GGA-PBEsol gives YTeH in P63/mmc a K0 of 75 GPa.

PET-OMat-S (machine-learned potential) gives Al2GaInSb4 in Amm2 a K0 of 44 GPa.

GGA-PBEsol predicts that K2H6GeO6 in R-3 has a K0 of 42 GPa.

GGA-PBEsol predicts that Co2LiP2 in I4/mmm has a K0 of 149 GPa.